Simulation summary

amorphous In-Ga oxide (In:Ga = 2:1), O atom (neighbours Ga at 1.88 Å (which has 4 O), In at 2.13 Å (5 O), In at 2.23 Å (5 O), In at 2.53 Å (6 O); 1.82 Å from the defect) at an O vacancy (charge +2; the missing O was bonded to 1 In and 2 Ga; nearest metals Ga at 2.1 Å, Ga at 2.2 Å, In at 2.3 Å, Ga at 3.2 Å and In at 3.5 Å)
functional: HSE06 ΔSCF on r2SCAN geometries
remark: not checked against measurements; a learned potential made the glass; without the cell's charged background, about 0.2 eV higher per unit of positive charge
core-level O 1s binding-energy shift (relative to its element's mean in the defect-free film): 0.42 eV

La-doped HfO2/SiO2 on Si(001), O atom (bonded to 2 Si at 1.64 to 1.65 Å with an angle of 144°; 2.0 Å from the defect's centre; 0.1 Å into the Si from the Si/SiO2 interface at the channel's upper face) at a Si dangling bond (backed by two Si and one O) with added F (charge 0; 0.1 Å into the amorphous SiO2 from the Si/SiO2 interface at the channel's upper face) in a stack
functional: r2SCAN ΔSCF on HSE06 geometries
remark: atoms' shifts narrowly missed their lab check; one small model of the interface
core-level O 1s binding-energy shift (relative to the same atom without the defect): 0.17 eV

amorphous In-Ga-Zn-O (In:Ga:Zn = 3:1:1), O atom (neighbours Zn at 2.00 Å (which has 4 O), In at 2.10 Å (6 O), In at 2.17 Å (3 O); 2.48 Å from the defect) at an O vacancy with one H 2.7 Å away (charge -1; as H on metal; the missing O was bonded to 4 In; the metals nearest to the vacant site are In at 1.9 Å, In at 2.3 Å, In at 2.6 Å, In at 2.7 Å and In at 2.8 Å)
functional: HSE06 ΔSCF on r2SCAN geometries
remark: not checked against measurements; a learned potential made the glass; it may ionize in a larger cell; metals trap two of the electrons, and in HSE06 such forms are almost never as stable as charge +1; without the cell's charged background, about 0.2 eV higher per unit of positive charge
core-level O 1s binding-energy shift (relative to its element's mean in the defect-free film): -1.02 eV

amorphous In-Ga-Zn-O (In:Ga:Zn = 1:2:1), O atom (neighbours Zn at 1.92 Å (which has 4 O), Ga at 1.99 Å (5 O), Ga at 2.09 Å (6 O), In at 2.18 Å (6 O)), melt-quench model no. 8, without defects
functional: LAK ΔSCF on r2SCAN geometries
remark: not checked against measurements; a learned potential made the glass
core-level O 1s binding-energy shift (relative to its element's mean in the defect-free film): -0.29 eV

hexagonal La₂O₃ with a bare (0001) surface, surface O atom (bonded to O and 3 La; 2.3 Å below the adsorbate-free surface's top heavy atom; one of 2 alike) beside reacted H2O2 (split into 2 × OH (on La)), coverage = 0.83/nm2
functional: HSE06 ΔSCF on r2SCAN+rVV10 geometries
remark: its lab check passed, but had no case like this; the substrate's O line converged slowly; other products may be lower; a little less sure, as it converged slowly
core-level O 1s binding-energy shift (relative to the substrate's own line): 3.07 eV

SiO₂/GaN (polar faces), O atom (bonded to 1 H at 0.97 Å, 1 Si at 1.70 Å and 1 Ga at 1.94 Å; bonded to the added H; 1.1 Å into the amorphous SiO2 from the interface at the Ga face (0001) of GaN) at an O vacancy with added H (charge +3; 1.6 Å into the amorphous SiO2 from the interface at the Ga face (0001) of GaN) in a stack
functional: HSE06 ΔSCF
remark: atoms' shifts narrowly missed their lab check; one small model of the interface; atoms move off their sites; the passivant doesn't stay bonded at the defect
core-level O 1s binding-energy shift (relative to the mean line inside the amorphous SiO2 without the defect): 3.17 eV

α-cristobalite SiO2(101) with 4.9 single silanols per nm², O atom (in a molecule with no bond to the surface; bonded to C and Si; accepting an H bond from O; one of 2 alike) of intact adsorbed SiHMe(OEt)2, coverage 0.61 per nm²
functional: r2SCAN ΔSCF on r2SCAN+rVV10 geometries
remark: not checked against measurements
core-level O 1s binding-energy shift (relative to O bonded to C and Si in gaseous SiHMe(OEt)2): 0.58 eV
initial-state part of the O 1s shift (relative to O bonded to C and Si in gaseous SiHMe(OEt)2): 1.34 eV
final-state (screening) part of the O 1s shift (relative to O bonded to C and Si in gaseous SiHMe(OEt)2): -0.76 eV

amorphous In-Ga-Zn-O (In:Ga:Zn = 4:1:1), O atom (neighbours In at 2.13 Å (which has 6 O), In at 2.27 Å (6 O), In at 2.28 Å (6 O), In at 2.35 Å (6 O)), melt-quench model no. 5, without defects
functional: r2SCAN ΔSCF
remark: not checked against measurements; a learned potential made the glass
core-level O 1s binding-energy shift (relative to its element's mean in the defect-free film): -0.01 eV

orthorhombic Hf0.5Zr0.5O2(100) on amorphous SiO2, O atom (bonded to 1 Si at 1.61 Å, 1 Hf at 2.17 Å and 1 Zr at 2.35 Å; 4.1 Å from the defect's centre; 0.1 Å into the amorphous SiO2 from the interface) at an O vacancy (charge +2; 3.0 Å into the orthorhombic Hf0.5Zr0.5O2 from the interface) in a stack
functional: HSE06 ΔSCF
remark: atoms' shifts narrowly missed their lab check; one small model of the interface; the alloy is an ordered stand-in; includes this model's interface dipole
core-level O 1s binding-energy shift (relative to the mean line inside the orthorhombic Hf0.5Zr0.5O2 without the defect): 1.17 eV

a-InGaO (In:Ga = 1:5), O atom (neighbours Ga at 1.83 Å (which has 4 O), Ga at 1.97 Å (5 O), In at 2.07 Å (4 O); 2.43 Å from the defect) at an O vacancy holding one H (charge +1; as H on metal; the missing O was bonded to 1 In and 2 Ga; nearest metals Ga at 1.7 Å, In at 2.2 Å, Ga at 2.8 Å, Ga at 3.0 Å and Ga at 3.3 Å)
functional: r2SCAN ΔSCF
remark: not checked against measurements; a learned potential made the glass; includes a lasting rearrangement of the glass; without the cell's charged background, about 0.2 eV higher per unit of positive charge
core-level O 1s binding-energy shift (relative to its element's mean in the defect-free film): 0.44 eV

amorphous HfO2 on amorphous SiO2, added O atom (bonded to 1 O at 1.44 Å, 1 Si at 1.74 Å and 1 Hf at 2.18 Å; 0.3 Å into the amorphous HfO2 from the interface) at interstitial O (charge 0; 0.3 Å into the amorphous HfO2 from the interface) in a stack
functional: r2SCAN ΔSCF on HSE06 geometries
remark: atoms' shifts narrowly missed their lab check; one small model of the interface; a lower structure may be missing
core-level O 1s binding-energy shift (relative to the mean line inside the amorphous HfO2 without the defect): 3.28 eV

a-InGaO (In:Ga = 1:2), O atom (neighbours Ga at 1.83 Å (which has 4 O), Ga at 1.90 Å (3 O), In at 2.11 Å (5 O); 2.42 Å from the defect) at an O vacancy holding one H (charge +1; as H on metal; the missing O was bonded to 1 In and 2 Ga; nearest metals Ga at 1.7 Å, In at 2.2 Å, Ga at 2.4 Å, In at 3.2 Å and Ga at 3.6 Å)
functional: LAK ΔSCF on r2SCAN geometries
remark: not checked against measurements; a learned potential made the glass; without the cell's charged background, about 0.2 eV higher per unit of positive charge
core-level O 1s binding-energy shift (relative to its element's mean in the defect-free film): 0.84 eV

SiO₂ on a 4H-SiC(11-20) substrate, O atom (bonded to 2 Si at 1.58 to 1.59 Å with an angle of 161°; 4.7 Å from the defect's centre; 4.9 Å into the amorphous SiO2 from the interface) at an O vacancy (charge 0; 2.0 Å into the amorphous SiO2 from the interface) in a stack
functional: HSE06 ΔSCF
remark: atoms' shifts narrowly missed their lab check; one small model of the interface
core-level O 1s binding-energy shift (relative to the mean line inside the amorphous SiO2 without the defect): -0.04 eV

bare Cu(100), O atom (bonded to C, and to Cu of the surface; accepting an H bond from O) of intact adsorbed hexafluoroacetylacetone (enol), coverage 0.99 per nm²
functional: r2SCAN ΔSCF on r2SCAN+rVV10 geometries
remark: not checked against measurements
core-level O 1s binding-energy shift (relative to O bonded to C in gaseous Hhfac, after adding the adsorbate-free surface's work function): -3.60 eV
initial-state part of the O 1s shift (relative to O bonded to C in gaseous Hhfac, after adding the adsorbate-free surface's work function): -0.85 eV
final-state (screening) part of the O 1s shift (relative to O bonded to C in gaseous Hhfac, after adding the adsorbate-free surface's work function): -2.75 eV

W(001)/o-Hf₀.₅Zr₀.₅O₂/W(001) capacitor with an excess of 6.0 O/nm², O atom (bonded to 2 Zr at 2.02 to 2.20 Å and 1 W at 2.09 Å; 2.4 Å from the defect's centre; 1.8 Å into the orthorhombic Hf0.5Zr0.5O2 from the electrode's outer plane that the polarization points towards) at F on O's site (2.4 Å into the orthorhombic Hf0.5Zr0.5O2 from the electrode's outer plane that the polarization points towards) in a stack
functional: LAK ΔSCF on r2SCAN geometries
remark: atoms' shifts narrowly missed their lab check; one small model of the interface; the stack has a lower, rebuilt form
core-level O 1s binding-energy shift (relative to the same atom without the defect): 0.33 eV